PBE predicts that Ga3 S4 Sb1 [I4/mmm, tetragonal] (remark: without LO-TO splitting) has a maximum zone-center phonon frequency (no LO-TO splitting) of 189 cm-1.